Computed values

Q: What does r²SCAN give for Cr3Si-type Nb₃Sb?
A: The 1D u_rms(Nb) at 0 K is 0.034 Å and the 1D u_rms(Sb) at 0 K is 0.032 Å.

Q: What does r²SCAN give for Yb₂O₂S (No. 164)?
A: The 1D u_rms(Yb) at 0 K is 0.030 Å, the 1D u_rms(O) at 0 K is 0.053 Å and the 1D u_rms(S) at 0 K is 0.048 Å.

Task: estimate the r²SCAN+rVV10 result for Cd₂As₃I (No. 15).
Answer: 1D u_rms(Cd) at 0 K 0.047 Å, 1D u_rms(As) at 0 K 0.042 Å and 1D u_rms(I) at 0 K 0.048 Å

Task: estimate the r²SCAN result for apatite-type Sr₅V₃O₁₂F.
Answer: 1D u_rms(Sr) at 0 K 0.042 Å, 1D u_rms(V) at 0 K 0.039 Å, 1D u_rms(O) at 0 K 0.065 Å and 1D u_rms(F) at 0 K 0.074 Å